crystal & system & observed & theory & calculated smallest direct gap [eV] \\
\hline
WZ gallium monoarsenide & +1.5% biaxial strain parallel to (0001) & unstrained GaAs (F-43m): band gap 1.43 eV (bulk) & GW (G0W0 from PBE) & 0.960 \\